Computed values

Formula  Symmetry  System  Method  Remark  Result
GaP  -  O substituting for P (O_P), [defect] = 1×10²⁰ cm⁻³, q = -1, ignoring scattering from mobile carriers  HSE06 (partly with r²SCAN force constants) + T-matrix and Boltzmann transport  the same calculation in r2SCAN missed its lab check on dopants that give free carriers; the defect's scattering is probably a little low; from a small supercell, whose images affect the defect strongly  avg. phonon-defect scattering rate (ΔIFC only, f = 0.5 THz) 0.040 ns⁻¹; avg. phonon-defect scattering rate (ΔIFC only, f = 1 THz) 0.77 ns⁻¹; avg. phonon-defect scattering rate (ΔIFC only, f = 1.5 THz) 6.6 ns⁻¹; avg. phonon-defect scattering rate (ΔIFC only, f = 2 THz) 130 ns⁻¹; avg. phonon-defect scattering rate (ΔIFC only, f = 3 THz) 82 ns⁻¹
4H-SiC  -  Bi substituting for Si (Bi_Si), polytype 4H, site Si_h, q = +1, N_def = 1E20 cm^-3, carrier scattering excluded  r²SCAN + T-matrix and Boltzmann transport  this method missed its lab check on dopants that give free carriers; the defect's scattering is probably a little low  avg. phonon-defect scattering rate (ΔIFC only, f = 2 THz) 0.037 ns⁻¹; avg. phonon-defect scattering rate (ΔIFC only, f = 3 THz) 0.24 ns⁻¹; avg. phonon-defect scattering rate (ΔIFC only, f = 4 THz) 1.0 ns⁻¹; avg. phonon-defect scattering rate (ΔIFC only, f = 6 THz) 11 ns⁻¹; avg. phonon-defect scattering rate (ΔIFC only, f = 8 THz) 88 ns⁻¹; avg. phonon-defect scattering rate (ΔIFC only, f = 12 THz) 33 ns⁻¹
corundum-type Ga2O3  -  C substituting for Ga (C_Ga), charge state +1, off-center C, free-carrier scattering neglected, defect concentration 1×10²⁰ cm⁻³  PBEsol (partly with r²SCAN force constants) + T-matrix and Boltzmann transport  the same calculation in r2SCAN missed its lab check on dopants that give free carriers; the defect's scattering is probably a little low  avg. phonon-defect scattering rate (ΔIFC only, f = 1.5 THz) 6.8 ns⁻¹; avg. phonon-defect scattering rate (ΔIFC only, f = 2 THz) 22 ns⁻¹; avg. phonon-defect scattering rate (ΔIFC only, f = 3 THz) 130 ns⁻¹; avg. phonon-defect scattering rate (ΔIFC only, f = 4 THz) 130 ns⁻¹; avg. phonon-defect scattering rate (ΔIFC only, f = 6 THz) 140 ns⁻¹; avg. phonon-defect scattering rate (ΔIFC only, f = 8 THz) 170 ns⁻¹
Si  -  substitutional In (In_Si), [defect] = 1×10²⁰ cm⁻³, q = -1, ignoring scattering from mobile carriers  r²SCAN + T-matrix and Boltzmann transport  this method missed its lab check on dopants that give free carriers  avg. phonon-defect scattering rate (ΔIFC only, f = 1 THz) 0.025 ns⁻¹; avg. phonon-defect scattering rate (ΔIFC only, f = 1.5 THz) 0.13 ns⁻¹; avg. phonon-defect scattering rate (ΔIFC only, f = 2 THz) 0.47 ns⁻¹; avg. phonon-defect scattering rate (ΔIFC only, f = 3 THz) 6.9 ns⁻¹; avg. phonon-defect scattering rate (ΔIFC only, f = 4 THz) 90 ns⁻¹; avg. phonon-defect scattering rate (ΔIFC only, f = 6 THz) 52 ns⁻¹
GaAs  -  Pd substituting for Ga (Pd_Ga), [defect] = 1×10²⁰ cm⁻³, q = -1, ignoring scattering from mobile carriers  r²SCAN + T-matrix and Boltzmann transport  this method missed its lab check on dopants that give free carriers; the defect's scattering is probably a little low; rough, as its electronic state depends on the k-points; rough, as an atom is too loosely held to be harmonic; sensitive to a small gap between the defect's levels  avg. phonon-defect scattering rate (ΔIFC only, f = 0.5 THz) 0.15 ns⁻¹; avg. phonon-defect scattering rate (ΔIFC only, f = 1 THz) 17 ns⁻¹; avg. phonon-defect scattering rate (ΔIFC only, f = 1.5 THz) 48 ns⁻¹; avg. phonon-defect scattering rate (ΔIFC only, f = 2 THz) 76 ns⁻¹; avg. phonon-defect scattering rate (ΔIFC only, f = 3 THz) 55 ns⁻¹; avg. phonon-defect scattering rate (ΔIFC only, f = 4 THz) 11 ns⁻¹
ZnO  -  Ga substituting for Zn (Ga_Zn), [defect] = 1×10²⁰ cm⁻³, q = +1, ignoring scattering from mobile carriers  HSE06 (partly with r²SCAN force constants) + T-matrix and Boltzmann transport  the same calculation in r2SCAN missed its lab check on dopants that give free carriers; the defect's scattering is probably a little low; the longest shear waves are probably too slow  avg. phonon-defect scattering rate (ΔIFC only, f = 0.5 THz) 0.0060 ns⁻¹; avg. phonon-defect scattering rate (ΔIFC only, f = 1 THz) 0.086 ns⁻¹
rutile SnO2  P42/mnm  Ca on Sn's site, charge -2, no free-carrier scattering, 1e20 defects/cm³  HSE06 (partly with r²SCAN force constants) + T-matrix and Boltzmann transport  the same calculation in r2SCAN missed its lab check on dopants that give free carriers; the defect's scattering is probably a little low  avg. phonon-defect scattering rate (ΔIFC only, f = 1.5 THz) 0.67 ns⁻¹; avg. phonon-defect scattering rate (ΔIFC only, f = 2 THz) 3.6 ns⁻¹; avg. phonon-defect scattering rate (ΔIFC only, f = 3 THz) 56 ns⁻¹; avg. phonon-defect scattering rate (ΔIFC only, f = 4 THz) 55 ns⁻¹; avg. phonon-defect scattering rate (ΔIFC only, f = 6 THz) 96 ns⁻¹; avg. phonon-defect scattering rate (ΔIFC only, f = 8 THz) 98 ns⁻¹
zinc-blende InP  F-43m  Sn on In's site, charge +1, no free-carrier scattering, 1e20 defects/cm³  r²SCAN + T-matrix and Boltzmann transport  this method missed its lab check on dopants that give free carriers; the defect's scattering is probably a little low  avg. phonon-defect scattering rate (ΔIFC only, f = 0.5 THz) 0.0037 ns⁻¹; avg. phonon-defect scattering rate (ΔIFC only, f = 1 THz) 0.078 ns⁻¹; avg. phonon-defect scattering rate (ΔIFC only, f = 1.5 THz) 1.3 ns⁻¹; avg. phonon-defect scattering rate (ΔIFC only, f = 2 THz) 14 ns⁻¹; avg. phonon-defect scattering rate (ΔIFC only, f = 3 THz) 30 ns⁻¹
Ge  -  substitutional O (O_Ge), q = -2, O relaxed into a vacancy–O_i-like complex, phonon–electron scattering omitted, n_def = 1 × 10^20 cm^-3  PBEsol (partly with r²SCAN force constants) + T-matrix and Boltzmann transport  the same calculation in r2SCAN missed its lab check on dopants that give free carriers; rough, as its electronic state depends on the k-points; the host's gap nearly or wholly closes in this functional; rough, as it relaxed to another structure than r2SCAN's; that move may be an artifact of one k-point; rough, as its distortion may be an artifact of one k-point  avg. phonon-defect scattering rate (ΔIFC only, f = 0.5 THz) 0.79 ns⁻¹; avg. phonon-defect scattering rate (ΔIFC only, f = 1 THz) 150 ns⁻¹; avg. phonon-defect scattering rate (ΔIFC only, f = 1.5 THz) 78 ns⁻¹; avg. phonon-defect scattering rate (ΔIFC only, f = 2 THz) 110 ns⁻¹; avg. phonon-defect scattering rate (ΔIFC only, f = 3 THz) 90 ns⁻¹; avg. phonon-defect scattering rate (ΔIFC only, f = 4 THz) 130 ns⁻¹
AlN  -  Au substituting for Al (Au_Al), [defect] = 1×10²⁰ cm⁻³, q = -2, ignoring scattering from mobile carriers  r²SCAN + T-matrix and Boltzmann transport  this method missed its lab check on dopants that give free carriers; the defect's scattering is probably a little low; rough, as an atom is too loosely held to be harmonic  avg. phonon-defect scattering rate (ΔIFC only, f = 2 THz) 15 ns⁻¹; avg. phonon-defect scattering rate (ΔIFC only, f = 3 THz) 7.4 ns⁻¹; avg. phonon-defect scattering rate (ΔIFC only, f = 4 THz) 19 ns⁻¹; avg. phonon-defect scattering rate (ΔIFC only, f = 6 THz) 84 ns⁻¹; avg. phonon-defect scattering rate (ΔIFC only, f = 8 THz) 150 ns⁻¹; avg. phonon-defect scattering rate (ΔIFC only, f = 12 THz) 150 ns⁻¹
cubic BAs  F-43m  interstitial Zn, charge +2, no free-carrier scattering, 1e20 defects/cm³  HSE06 (partly with r²SCAN force constants) + T-matrix and Boltzmann transport  the same calculation in r2SCAN missed its lab check on dopants that give free carriers  avg. phonon-defect scattering rate (ΔIFC only, f = 1.5 THz) 0.11 ns⁻¹; avg. phonon-defect scattering rate (ΔIFC only, f = 2 THz) 0.39 ns⁻¹; avg. phonon-defect scattering rate (ΔIFC only, f = 3 THz) 2.9 ns⁻¹; avg. phonon-defect scattering rate (ΔIFC only, f = 4 THz) 19 ns⁻¹; avg. phonon-defect scattering rate (ΔIFC only, f = 6 THz) 74 ns⁻¹; avg. phonon-defect scattering rate (ΔIFC only, f = 8 THz) 83 ns⁻¹
ZnInGaO4  R3m  Sn substituting for In (Sn_In), ordered approximant, net defect charge +1 e, 1×10²⁶ defects/m³, e-ph scattering omitted  PBEsol (partly with r²SCAN force constants) + T-matrix and Boltzmann transport  the same calculation in r2SCAN missed its lab check on dopants that give free carriers; the defect's scattering is probably a little low; the real, disordered material conducts heat much less well  avg. phonon-defect scattering rate (ΔIFC only, f = 0.5 THz) 0.0035 ns⁻¹; avg. phonon-defect scattering rate (ΔIFC only, f = 1 THz) 0.046 ns⁻¹; avg. phonon-defect scattering rate (ΔIFC only, f = 1.5 THz) 0.19 ns⁻¹; avg. phonon-defect scattering rate (ΔIFC only, f = 2 THz) 0.55 ns⁻¹; avg. phonon-defect scattering rate (ΔIFC only, f = 3 THz) 17 ns⁻¹; avg. phonon-defect scattering rate (ΔIFC only, f = 4 THz) 15 ns⁻¹
C  Fd-3m  S on C's site, charge +1, 1 unpaired electron, no free-carrier scattering, 1e20 defects/cm³  HSE06 (partly with r²SCAN force constants) + T-matrix and Boltzmann transport  the same calculation in r2SCAN missed its lab check on dopants that give free carriers; leaves out scattering by the defect's spin or reorientation; from a small supercell, whose images affect the defect strongly; the force constants are rough  avg. phonon-defect scattering rate (ΔIFC only, f = 4 THz) 0.75 ns⁻¹; avg. phonon-defect scattering rate (ΔIFC only, f = 6 THz) 4.4 ns⁻¹; avg. phonon-defect scattering rate (ΔIFC only, f = 8 THz) 18 ns⁻¹; avg. phonon-defect scattering rate (ΔIFC only, f = 12 THz) 170 ns⁻¹; avg. phonon-defect scattering rate (ΔIFC only, f = 16 THz) 160 ns⁻¹; avg. phonon-defect scattering rate (ΔIFC only, f = 24 THz) 78 ns⁻¹
wurtzite GaN  P63mc  interstitial Ni, charge +2, 2 unpaired electrons, no free-carrier scattering, 1e20 defects/cm³  HSE06 (partly with r²SCAN force constants) + T-matrix and Boltzmann transport  the same calculation in r2SCAN missed its lab check on dopants that give free carriers; the defect's scattering is probably a little low; leaves out scattering by the defect's spin or reorientation  avg. phonon-defect scattering rate (ΔIFC only, f = 1 THz) 0.026 ns⁻¹; avg. phonon-defect scattering rate (ΔIFC only, f = 1.5 THz) 0.16 ns⁻¹; avg. phonon-defect scattering rate (ΔIFC only, f = 2 THz) 0.66 ns⁻¹; avg. phonon-defect scattering rate (ΔIFC only, f = 3 THz) 8.3 ns⁻¹; avg. phonon-defect scattering rate (ΔIFC only, f = 4 THz) 110 ns⁻¹; avg. phonon-defect scattering rate (ΔIFC only, f = 6 THz) 100 ns⁻¹
monoclinic HfO2  P21/c  As on O's site, threefold O site, charge -1, As relaxed off the site, no free-carrier scattering, 1e20 defects/cm³  PBEsol (partly with r²SCAN force constants) + T-matrix and Boltzmann transport  the same calculation in r2SCAN missed its lab check on dopants that give free carriers; the defect's scattering is probably a little low; the host's anharmonic force constants fit less well than usual  avg. phonon-defect scattering rate (ΔIFC only, f = 1.5 THz) 8.7 ns⁻¹; avg. phonon-defect scattering rate (ΔIFC only, f = 2 THz) 55 ns⁻¹; avg. phonon-defect scattering rate (ΔIFC only, f = 3 THz) 85 ns⁻¹; avg. phonon-defect scattering rate (ΔIFC only, f = 4 THz) 84 ns⁻¹; avg. phonon-defect scattering rate (ΔIFC only, f = 6 THz) 130 ns⁻¹; avg. phonon-defect scattering rate (ΔIFC only, f = 8 THz) 140 ns⁻¹
zinc-blende GeSi  -  P interstitial defect (P_i), ordered approximant, net defect charge +1 e, 1×10²⁶ defects/m³, e-ph scattering omitted  r²SCAN + T-matrix and Boltzmann transport  this method missed its lab check on dopants that give free carriers; the real, disordered material conducts heat much less well; rough, as an atom is too loosely held to be harmonic  avg. phonon-defect scattering rate (ΔIFC only, f = 0.5 THz) 0.0045 ns⁻¹; avg. phonon-defect scattering rate (ΔIFC only, f = 1 THz) 0.093 ns⁻¹; avg. phonon-defect scattering rate (ΔIFC only, f = 1.5 THz) 5.6 ns⁻¹; avg. phonon-defect scattering rate (ΔIFC only, f = 2 THz) 25 ns⁻¹; avg. phonon-defect scattering rate (ΔIFC only, f = 3 THz) 75 ns⁻¹; avg. phonon-defect scattering rate (ΔIFC only, f = 4 THz) 140 ns⁻¹
MgO  -  Gd substituting for Mg (Gd_Mg), [defect] = 1×10²⁰ cm⁻³, q = +1, ignoring scattering from mobile carriers  HSE06 (partly with r²SCAN force constants) + T-matrix and Boltzmann transport  the same calculation in r2SCAN missed its lab check on dopants that give free carriers; the defect's scattering is probably a little low  avg. phonon-defect scattering rate (ΔIFC only, f = 2 THz) 0.082 ns⁻¹; avg. phonon-defect scattering rate (ΔIFC only, f = 3 THz) 0.71 ns⁻¹; avg. phonon-defect scattering rate (ΔIFC only, f = 4 THz) 3.2 ns⁻¹; avg. phonon-defect scattering rate (ΔIFC only, f = 6 THz) 24 ns⁻¹; avg. phonon-defect scattering rate (ΔIFC only, f = 8 THz) 110 ns⁻¹; avg. phonon-defect scattering rate (ΔIFC only, f = 12 THz) 190 ns⁻¹
rutile GeO2  P42/mnm  Si substituting for Ge (Si_Ge), charge q = 0, n_def = 1×10²⁰ cm⁻³  HSE06 (partly with r²SCAN force constants) + T-matrix and Boltzmann transport  the same calculation in r2SCAN missed its lab check  avg. phonon-defect scattering rate (ΔIFC only, f = 1.5 THz) 0.033 ns⁻¹; avg. phonon-defect scattering rate (ΔIFC only, f = 2 THz) 0.084 ns⁻¹; avg. phonon-defect scattering rate (ΔIFC only, f = 3 THz) 0.33 ns⁻¹; avg. phonon-defect scattering rate (ΔIFC only, f = 4 THz) 1.3 ns⁻¹; avg. phonon-defect scattering rate (ΔIFC only, f = 6 THz) 19 ns⁻¹; avg. phonon-defect scattering rate (ΔIFC only, f = 8 THz) 22 ns⁻¹
InN  -  H interstitial defect (H_i), [defect] = 1×10²⁰ cm⁻³, q = +1, ignoring scattering from mobile carriers  HSE06 (partly with r²SCAN force constants) + T-matrix and Boltzmann transport  the same calculation in r2SCAN missed its lab check on dopants that give free carriers; the defect's scattering is probably a little low; from a small supercell, whose images affect the defect strongly; rough, as an atom is too loosely held to be harmonic  avg. phonon-defect scattering rate (ΔIFC only, f = 0.5 THz) 0.013 ns⁻¹; avg. phonon-defect scattering rate (ΔIFC only, f = 1 THz) 0.25 ns⁻¹; avg. phonon-defect scattering rate (ΔIFC only, f = 1.5 THz) 2.0 ns⁻¹; avg. phonon-defect scattering rate (ΔIFC only, f = 2 THz) 17 ns⁻¹; avg. phonon-defect scattering rate (ΔIFC only, f = 3 THz) 45 ns⁻¹; avg. phonon-defect scattering rate (ΔIFC only, f = 4 THz) 34 ns⁻¹
BN  F-43m  C substituting for B (C_B), [defect] = 1×10²⁰ cm⁻³, q = +1, ignoring scattering from mobile carriers  HSE06 (partly with r²SCAN force constants) + T-matrix and Boltzmann transport  the same calculation in r2SCAN missed its lab check on dopants that give free carriers; the defect's scattering is probably a little low  avg. phonon-defect scattering rate (ΔIFC only, f = 3 THz) 0.0029 ns⁻¹; avg. phonon-defect scattering rate (ΔIFC only, f = 4 THz) 0.010 ns⁻¹; avg. phonon-defect scattering rate (ΔIFC only, f = 6 THz) 0.065 ns⁻¹; avg. phonon-defect scattering rate (ΔIFC only, f = 8 THz) 0.23 ns⁻¹; avg. phonon-defect scattering rate (ΔIFC only, f = 12 THz) 1.5 ns⁻¹; avg. phonon-defect scattering rate (ΔIFC only, f = 16 THz) 6.8 ns⁻¹
beta-Si3N4  -  P substituting for N (P_N), 6h N site, charge +1, 1 unpaired electron, no free-carrier scattering, 1e20 defects/cm³  HSE06 (partly with r²SCAN force constants) + T-matrix and Boltzmann transport  the same calculation in r2SCAN missed its lab check on dopants that give free carriers; the defect's scattering is probably a little low; leaves out scattering by the defect's spin or reorientation; this method makes the pure crystal's conductivity far too high  avg. phonon-defect scattering rate (ΔIFC only, f = 2 THz) 2.6 ns⁻¹; avg. phonon-defect scattering rate (ΔIFC only, f = 3 THz) 74 ns⁻¹; avg. phonon-defect scattering rate (ΔIFC only, f = 4 THz) 210 ns⁻¹; avg. phonon-defect scattering rate (ΔIFC only, f = 6 THz) 110 ns⁻¹; avg. phonon-defect scattering rate (ΔIFC only, f = 8 THz) 120 ns⁻¹; avg. phonon-defect scattering rate (ΔIFC only, f = 12 THz) 120 ns⁻¹
zinc-blende BP  -  Ge substituting for B (Ge_B), [defect] = 1×10²⁰ cm⁻³, q = +1, ignoring scattering from mobile carriers  PBEsol (partly with r²SCAN force constants) + T-matrix and Boltzmann transport  the same calculation in r2SCAN missed its lab check on dopants that give free carriers; from a small supercell, whose images affect the defect strongly  avg. phonon-defect scattering rate (ΔIFC only, f = 1.5 THz) 0.013 ns⁻¹; avg. phonon-defect scattering rate (ΔIFC only, f = 2 THz) 0.043 ns⁻¹; avg. phonon-defect scattering rate (ΔIFC only, f = 3 THz) 0.25 ns⁻¹; avg. phonon-defect scattering rate (ΔIFC only, f = 4 THz) 0.97 ns⁻¹; avg. phonon-defect scattering rate (ΔIFC only, f = 6 THz) 16 ns⁻¹; avg. phonon-defect scattering rate (ΔIFC only, f = 8 THz) 73 ns⁻¹
AlAs  -  Cu substituting for Al (Cu_Al), [defect] = 1×10²⁰ cm⁻³, q = -2, ignoring scattering from mobile carriers  PBEsol (partly with r²SCAN force constants) + T-matrix and Boltzmann transport  the same calculation in r2SCAN missed its lab check on dopants that give free carriers; the defect's scattering is probably a little low  avg. phonon-defect scattering rate (ΔIFC only, f = 0.5 THz) 0.0086 ns⁻¹; avg. phonon-defect scattering rate (ΔIFC only, f = 1 THz) 0.15 ns⁻¹; avg. phonon-defect scattering rate (ΔIFC only, f = 1.5 THz) 1.2 ns⁻¹; avg. phonon-defect scattering rate (ΔIFC only, f = 2 THz) 12 ns⁻¹; avg. phonon-defect scattering rate (ΔIFC only, f = 3 THz) 45 ns⁻¹; avg. phonon-defect scattering rate (ΔIFC only, f = 4 THz) 43 ns⁻¹
α-Al2O3  -  Cr substituting for Al (Cr_Al), charge q = 0, 2S = 3, n_def = 1×10²⁰ cm⁻³  HSE06 (partly with r²SCAN force constants) + T-matrix and Boltzmann transport  the same calculation in r2SCAN missed its lab check; leaves out scattering by the defect's spin or reorientation  avg. phonon-defect scattering rate (ΔIFC only, f = 2 THz) 0.053 ns⁻¹; avg. phonon-defect scattering rate (ΔIFC only, f = 3 THz) 0.27 ns⁻¹; avg. phonon-defect scattering rate (ΔIFC only, f = 4 THz) 0.85 ns⁻¹; avg. phonon-defect scattering rate (ΔIFC only, f = 6 THz) 4.1 ns⁻¹; avg. phonon-defect scattering rate (ΔIFC only, f = 8 THz) 10 ns⁻¹; avg. phonon-defect scattering rate (ΔIFC only, f = 12 THz) 33 ns⁻¹